Calculated properties

| crystal | case | functional | remark | migration barrier in the easiest direction minus the bulk's, plus the segregation energy [eV] |
|---|---|---|---|---|
| diffusion of the Si self-interstitial along the coincidence interface of tetragonal WSi2(110) with Ta-terminated WC-type TaN(0001) | matched at 4:9 surface cells, rotated by 0.2°, TaN strained by 3.1% and 2.3% | RPBE | the same calculation in r2SCAN missed its lab check; an idealized interface | -2.13 |